First-principles data

According to r2SCAN, MgO [Fm-3m] (in tension along [100], other stresses relaxed) (remark: past the first instability in r2SCAN) has a shortest Mg–O bond length at peak stress among bonds present in the unstrained crystal of 2.04 Å and a length of the longest original Mg–O bond at the stress maximum of 2.46 Å.
At the PBE0-D3(BJ) level, gaseous [Mg(acac)2]2 (acac: acetylacetonato) shows a shortest centre–ligand Mg–O bond length of 1.957 Å, a largest Mg-O separation between central Mg and a ligand O of 2.179 Å, an intrinsic atomic orbital charge on the central Mg of 1.63 e, a QTAIM charge on the central Mg of 1.78 e and a distance between the two central atoms of 2.874 Å.
At the ωB97X-D3(BJ) level, gaseous Mg(OH)(OEt)⁻ (doublet, anion of: ethoxo(hydroxo)magnesium) shows a shortest distance from the central magnesium atom to a ligand oxygen atom of 1.876 Å, a longest centre–ligand distance r_max(Mg–O) of 1.883 Å and a θ(O–Mg–O) of 122 degrees.